the reaction CH3CH2CH2CH2* → CH3CH2CHCH2* + H* on Ru(10-11)
functional: harmonic transition-state theory on r²SCAN+rVV10//rev-vdW-DF2
remark: the same calculation in rev-vdW-DF2 missed its lab check on barriers
decadic logarithm of the forward rate coefficient in s⁻¹ at 200 °C: 11.8
decadic logarithm of the forward rate coefficient in s⁻¹ at 300 °C: 12.0
decadic logarithm of the forward rate coefficient in s⁻¹ at 400 °C: 12.2
log10 of the backward rate constant in site⁻¹ s⁻¹ at 300 °C and unit coverages: 6.5